DFT results

MACE-MPA-0 (machine-learned potential) run on tetragonal AlBiLa₂O₆ (space group P4/mmm) finished: min. optical phonon freq. at Γ (imag. as negative) = -261.4 1/cm
PET-MAD-S 1.6 (machine-learned potential) run on Li2In3Sn2Pb (space group Pmmm) finished: min. optical phonon freq. at Γ (imag. as negative) = 32.09 1/cm
MACE-MPA-0 (machine-learned potential) run on In2GaAs2Sb (space group P-3m1), -2.4% biaxial strain in the (0001) plane, other dimensions held finished: min. optical phonon freq. at Γ (imag. as negative) = 61.73 1/cm
SevenNet-l3i5 (machine-learned potential) run on CuPt-ordered GaP₀.₅As₀.₅ (space group R3m) finished: min. optical phonon freq. at Γ (imag. as negative) = 74.06 1/cm
MACE-MPA-0+D3(BJ) (machine-learned potential) run on rhombohedral AlGaSe₃ (space group R32) finished: min. optical phonon freq. at Γ (imag. as negative) = 53.52 1/cm
LAK run on cubic dimagnesium stannide finished: min. optical phonon freq. at Γ (imag. as negative) = 189.3 1/cm
DFT (PBE) run on tetragonal ordered Sn₀.₂Si₀.₈C (space group I-4m2) finished: min. optical phonon freq. at Γ (imag. as negative) = 139.4 1/cm
SevenNet-l3i5 (machine-learned potential) run on orthorhombic Sn₃Cu₅Ag₇Sb (space group Pmm2) finished: min. optical phonon freq. at Γ (imag. as negative) = 20.01 1/cm
RPBE run on moly disulfide, ultrathin sheet, isotropic in-plane strain of +1.2% finished: min. optical phonon freq. at Γ (imag. as negative) = 265.7 1/cm
DFT-LDA run on As (space group Cmce) finished: min. optical phonon freq. at Γ (imag. as negative) = 21.04 1/cm
SevenNet-l3i5 (machine-learned potential) run on cubic CoCu₃ (space group Fm-3m) (remark: not the ground state) finished: min. optical phonon freq. at Γ (imag. as negative) = 168.3 1/cm
PET-MAD-S 1.6+D3(BJ) (machine-learned potential) run on wurtzite mercury(II) telluride (space group P6₃mc), +0.75% equibiaxial strain in (11-20) finished: min. optical phonon freq. at Γ (imag. as negative) = 14.13 1/cm
MACE-MPA-0 (machine-learned potential) run on zinc-blende GaAs (space group F-43m), -3% biaxial strain in the (001) plane finished: min. optical phonon freq. at Γ (imag. as negative) = 252.9 1/cm
DFT (r2SCAN) run on WC-type niobium(III) nitride, (0001) biaxial strain, ε∥ = +1%, ε⊥ = 0 finished: min. optical phonon freq. at Γ (imag. as negative) = 503.1 1/cm
r2SCAN+D4 run on tetragonal In₃P₂As (space group I-4m2) finished: min. optical phonon freq. at Γ (imag. as negative) = 56.82 1/cm
DFT (PBEsol) run on WC-type vanadium(III) nitride, +1% strain applied along the [1-100] axis finished: min. optical phonon freq. at Γ (imag. as negative) = 572.6 1/cm
DFT (r2SCAN) run on cristobalite-like boron orthophosphate, +2.25% equibiaxial strain in (001) finished: min. optical phonon freq. at Γ (imag. as negative) = 223.6 1/cm
PET-OMat-S (machine-learned potential) run on hexagonal tungsten monophosphide (space group P-6m2) finished: min. optical phonon freq. at Γ (imag. as negative) = 357.2 1/cm
DFT (PBE) run on hcp copper, +1% equibiaxial strain in (0001) finished: min. optical phonon freq. at Γ (imag. as negative) = 100.4 1/cm
rigid-ion Morse (force field) run on monoclinic zinc metasilicate (space group C2/m), +3% strain applied along the [010] axis (remark: doubtful: it relaxed to a cell whose proportions differ from the given one's by over 8%) finished: min. optical phonon freq. at Γ (imag. as negative) = 109.3 1/cm
CHGNet 0.3.0 (machine-learned potential) run on Zn2SeTe (space group R3m), -1% uniaxial strain along [0001] finished: min. optical phonon freq. at Γ (imag. as negative) = 29.90 1/cm
SevenNet-l3i5+D3(BJ) (machine-learned potential) run on monoclinic ordered Mg₀.₂₅Cd₀.₅Hg₀.₂₅Se (space group Cm) finished: min. optical phonon freq. at Γ (imag. as negative) = 23.49 1/cm
PET-MAD-S 1.6 (machine-learned potential) run on monoclinic Pb₂CGe (space group Cm) finished: min. optical phonon freq. at Γ (imag. as negative) = 24.79 1/cm
DFT (r2SCAN) run on LiMgAuSn (space group F-43m) finished: min. optical phonon freq. at Γ (imag. as negative) = 102.3 1/cm
PET-MAD-S 1.6 (machine-learned potential) run on trigonal Cd₃SeTe₂ (space group P3m1), -3.6% strain applied along the [0001] axis finished: min. optical phonon freq. at Γ (imag. as negative) = 24.17 1/cm
MACE-MPA-0 (machine-learned potential) run on monoclinic AlSc₅N₆ (space group C2/m) finished: min. optical phonon freq. at Γ (imag. as negative) = 150.8 1/cm
DFT (PBEsol) run on chalcopyrite lithium gallium diselenide finished: min. optical phonon freq. at Γ (imag. as negative) = 66.00 1/cm, mean electronic dielectric constant ε∞ = 5.986, directionally averaged long-wavelength refractive index = 2.446, optical anisotropy Δn (ne − no) = 0.097
PET-OMAD-S (machine-learned potential) run on rhombohedral ordered Si₀.₅Ge₀.₂Sn₀.₃ (space group R3m) finished: min. optical phonon freq. at Γ (imag. as negative) = 12.74 1/cm
DFT (r2SCAN) run on trigonal InCu₂ScO₄ (space group P-3m1), +1% equibiaxial strain in (0001) finished: min. optical phonon freq. at Γ (imag. as negative) = 43.23 1/cm
PET-OMAD-S (machine-learned potential) run on rhombohedral Si₅C₃Ge₂ (space group R3m) finished: min. optical phonon freq. at Γ (imag. as negative) = 70.34 1/cm
MACE-MPA-0 (machine-learned potential) run on orthorhombic scandium orthotantalate (space group Pnc2) finished: min. optical phonon freq. at Γ (imag. as negative) = 123.5 1/cm
DFT (r2SCAN) run on MoTaSe₄, ultrathin sheet finished: min. optical phonon freq. at Γ (imag. as negative) = 88.38 1/cm